Computed values

| Formula | Symmetry | Case | Theory | Calculated band gap [eV] | measured |
|---|---|---|---|---|---|
| TaRuCu3Pt | R3m | - | HSE03 | 0.0 | - |
| SnAu | Pm-3m | (110) surface, 14.8 Å film | HSE06 | 0.0 | bulk SnAu (B8_1, P63/mmc): band gap 0 eV (a metal, no gap) |
| Mg2CdZn2Se5 | I-4m2 | - | GGA-PBEsol | 1.4 | - |
| tetragonal cesium pertechnetate | - | - | HSE06 | 5.3 | - |
| (110)-oriented half-Heusler VRuSb surface | F-43m | 8.4 Å thick layer | GW (G0W0@r2SCAN) | 0.3 | - |
| PbCd3S4 | Cm | - | DD-r2SCANH | 2.6 | - |
| Y2SiI2 | R-3m | - | HSE06+D3(BJ) | 0.5 | - |
| NiAs-type niobium monosulfide | - | - | SG4 | 0.0 | - |
| MgSc3Au2 | P4/mmm | - | HSE06 | 0.0 | - |
| Mg2ZnN2 | C2/m | - | HSE06 | 1.7 | - |
| Cs2WO2F4 | C2/m | (010) surface, 12.3 Å film | HSE06 | 4.2 | - |
| La6In2N | - | (111)-oriented film, with a thickness of about 12 Å, orientation given in the ordered crystal's own axes | HSE03 | 0.0 | - |